We ran r2SCAN meta-GGA on the point defect Ga_Ge in rhombohedral GeSi₆C (space group R3m) (on 1 of 4 sublattice sites) and found that its lattice constant a is 3.696 Å, its lattice constant c is 36.71 Å, its mean distance from the doped site to its 4 nearest neighbours is 2.298 Å and its change in volume per atom is -0.283 %. When orthorhombic ordered Mg₀.₅Zn₀.₅GaAlO₄ (space group Imm2) is calculated with DFT-LDA (remark: doubtful), the hole mass (harmonic mean over directions) is 1.960 m_e.